Calculated properties

LDA run on TiTaNbMo₆ [P312] (remark: doubtful: it includes the strain energy of another functional's geometry) finished: energy of mixing from TiTa2Mo6 and TiNb2Mo6 in the P-31m structure = 0.336 meV/atom